Computed values

1. Si (Fd-3m) doped with 0.781 at.% substitutional Se (3.9×10²⁰ cm⁻³), periodic neutral impurities, r2SCAN lattice of the undoped host, spin-orbit coupling neglected: DFT (r2SCAN) (remark: not checked against measurements; a negative gap means that bands overlap; its carriers are neither clearly free nor bound) calculated gap between occupied and unoccupied bands of the doped supercell at the sampled k-points -0.011 eV